Simulation summary

| formula | system | theory | remark | result |
|---|---|---|---|---|
| gaseous BCl(NMe2)2 | name: chlorobis(dimethylamino)borane | CCSD(T)//ωB97X-D3(BJ) | not checked against measurements | adiabatic ionization energy 8.02 eV |
| gaseous BCl2(NiPr2) | name: dichloro(diisopropylamino)borane | B2GP-PLYP-D3(BJ)//ωB97X-D3(BJ) | not checked against measurements | adiabatic ionization energy 8.54 eV |
| gaseous V(NtBu)Cl3 | name: (tert-butylimido)trichlorovanadium | B2GP-PLYP-D3(BJ)//ωB97X-D3(BJ) | not checked against measurements; the ion is at best metastable | adiabatic ionization energy 9.88 eV |
| gaseous Co(NH2)(iPr-amd) | name: amido(N,N'-diisopropylacetamidinato)cobalt | ωB97M-V//ωB97X-D3(BJ) | not checked against measurements; a ground state's spin is unsure | adiabatic ionization energy 7.17 eV |
| gaseous PdCpF | name: (cyclopentadienyl)fluoropalladium | CCSD(T)//ωB97X-D3(BJ) | not checked against measurements; a ground state's spin is unsure | adiabatic ionization energy 7.82 eV; vertical electron affinity 1.73 eV; adiabatic electron affinity (AEA) 2.10 eV |